ScGe2SbTe5 in P3m1, I substituting for Te (next to 3 Sb), 20% I / LDA / computed E_LUMO − E_HOMO 0.000 eV
(100)-oriented BaSrRuO4 surface in I4mm, #107, thickness t = 7.8 Å / PBEsol / density of electronic states g(E) within roughly 0.2 eV on either side of the Fermi level 0.647 states/eV per atom
ZrTe5 in Cmcm, sheet, 2 layers / r2SCAN+D3(BJ) / ⟨d_NN⟩ 2.887 Å / thickness d from the bottommost to the topmost atom 12.83 Å / average interlayer spacing 7.417 Å
(100)-oriented HInO2 surface in Pmn2_1, #31, thickness t = 13.3 Å / PBE+D3 / ionization potential (IP) 6.43 eV